Computed values

Within r²SCAN+rVV10, promethium trichloride (P6<sub>3</sub>/mmc, #194) (remark: 4f levels left out) is found to have a calculated bandgap of 3.53 eV.
Bi24RuSb7S48 (P1) was studied in hybrid DFT (HSE06), where its calculated bandgap equals 1.47 eV.
Within DFT (r2SCAN), Zr<sub>21</sub>Ta<sub>14</sub>C<sub>35</sub>O (R3, #146) (spin-restricted) is found to have a density of 9.46 g/cm³, a crystal binding energy relative to isolated atoms of 7.95 eV per atom and a DOS(E<sub>F</sub>) of 0.234 per eV per atom.
MgHg<sub>3</sub>Se<sub>4</sub> (P-43m, #215) was studied in r²SCANh, where its ΔH<sub>f</sub> equals -0.58 eV per atom.
Within DFT (r2SCAN), Ta<sub>2</sub>Al<sub>3</sub> (C2/m, #12) is found to have an atomic volume of 16.4 Å³/atom.
Within DFT (r2SCAN), Zr<sub>3</sub>O<sub>3</sub>N<sub>2</sub> (Cmcm, #63) is found to have an atomic volume of 14.3 Å³/atom.
Within hybrid DFT (HSE06), Sr5Bi3O (I4/mcm) is found to have a calculated bandgap of 0.13 eV.
Within r²SCAN+rVV10, TaNi2Te2 (Pnma) is found to have a density of 9.30 g/cm³, a decomposition energy (negative if stable) of 3 meV/atom, a crystal binding energy relative to isolated atoms of 5.02 eV per atom and a DOS(E<sub>F</sub>) of 0.46 per eV per atom.
Within QSGW with the vertex, calcium carbodiimide (R-3m, #166) is found to have a fundamental gap from vertex-corrected quasiparticle self-consistent GW of 6.53 eV and an E<sub>g</sub>^dir (QSGW + vertex) of 7.19 eV.
Ti<sub>2</sub>Ga<sub>2</sub>Al (P4/m, #83) was studied in DFT (r2SCAN), where its shear modulus equals 83 GPa and its Young's modulus equals 202 GPa.
a (110)-oriented B32 sodium thallide surface was studied in DFT (r2SCAN), where its vacuum work function equals 3.16 eV.
Within DFT (r2SCAN), the neutral V<sub>Y</sub> defect in YAgGa (C2/m, #12) (under yttrium-rich conditions) is found to have an energy of formation of 3.22 eV.
a (311)-oriented Cu<sub>6</sub>ZrO<sub>8</sub> surface (Fm-3m, #225) was studied in DFT (r2SCAN), where its surface energy γ equals 1.19 J/m^2.
Within DFT (r2SCAN), the (001) surface of ScIn3S6 (I41/amd) is found to have a surface energy γ of 0.22 J/m^2.
Er3Cu4Ge4 (Immm) was studied in DFT (r2SCAN) (remark: 4f moments left out), where its net magnetic moment μ equals 0.00 μB/atom.
Within r²SCAN+U+rVV10, MnNbCl<sub>6</sub> (P-31c, #163) is found to have an atomic volume of 25.2 Å³/atom.
Within DFT (r2SCAN), Ba8Ta7WO16N8 (P4mm) is found to have a maximum magnetic moment on an individual atom of 0.25 μ_B, a magnetization of 0.00 T and an energy of the lowest non-ferromagnetic order relative to the ferromagnetic state of -52 meV per magnetic atom.
Within HSE06+D3, tetragonal zirconium oxide sulfide (P4/nmm, #129) is found to have a ΔH<sub>f</sub> of -2.79 eV per atom.
Interstitial Ar in Ni5Ge2 (P63cm) was studied in DFT (r2SCAN) (remark: with one Ni atom pushed out of its site, with the framework broken), where its binding energy E<sub>b</sub> of one inserted Ar atom equals -6.62 eV.
AlSbO4 (Cmmm) was studied in the study of doping limits (r²SCAN, against HSE06's band edges), where its n-type doping limit (E<sub>CBM</sub> − E<sub>F</sub>) equals 0.26 eV and its p-type doping limit above the VBM equals 1.48 eV.
Within r²SCAN+rVV10, SrSi7N10 (Pc) is found to have a density of 3.34 g/cm³, a decomposition energy (negative if stable) of 22 meV/atom and a crystal binding energy relative to isolated atoms of 6.01 eV per atom.
MgNb<sub>2</sub>O<sub>4</sub> (Pbcm, #57) was studied in hybrid DFT (HSE06), where its ΔH<sub>f</sub> equals -2.59 eV per atom.
Within DFT (r2SCAN), a (110)-oriented half-Heusler ZrCoBi surface (spin-restricted) is found to have a surface energy γ of 1.58 J/m^2.
Within r²SCAN+rVV10, a (110)-oriented RaCa<sub>3</sub>Ti<sub>4</sub>O<sub>12</sub> surface (I4mm, #107) (remark: from the mean of two unlike faces; the crystal distorts in a learned potential) is found to have an ionisation potential from a semi-local functional of 6.41 eV and an electron affinity (semilocal DFT) of 3.82 eV.
InHf<sub>3</sub>N<sub>2</sub> (P6<sub>3</sub>/mmc, #194) was studied in DFT (LDA), where its ΔH<sub>f</sub> equals -1.52 eV per atom.
In the lab, CaSn(BO3)2 (R-3) shows a density of 4.2 g/cm³ (nordenskiöldine, dolomite type, natural mineral). Within DFT (r2SCAN), dolomite-type CaSn(BO<sub>3</sub>)<sub>2</sub> is found to have a density of 4.17 g/cm³, a decomposition energy (negative if stable) of -20 meV/atom and a crystal binding energy relative to isolated atoms of 6.08 eV per atom.
La3YSc4O12 (Pm) was studied in DFT (r2SCAN), where its ε<sub>∞</sub> (r2SCAN) equals 4.56.
Within DFT (r2SCAN), Sc<sub>6</sub>OsO<sub>12</sub> (R-3, #148) is found to have a net magnetic moment μ of 0.00 μB/atom.
Within DFT (r2SCAN), Nb<sub>8</sub>Os (I4/mmm, #139) is found to have an atomic volume of 17.5 Å³/atom.
Within DFT (r2SCAN), magnesium heptaboride (Imma, #74) is found to have a bulk modulus K of 190 GPa.
Within hybrid DFT (HSE06), AgCuHgGeS<sub>4</sub> (I-4, #82) is found to have a calculated bandgap of 1.07 eV.
Ti<sub>2</sub>AsTe<sub>2</sub> (R-3m, #166) was studied in r²SCAN+rVV10, where its exfoliation energy normalised by in-plane area equals 23.61 meV Å⁻².